First-principles data

SiO2 (P6222) was studied in MACE-MPA-0 (machine-learned potential), where its energy difference ΔE with respect to the C2/c phase equals 9.93 meV atom⁻¹.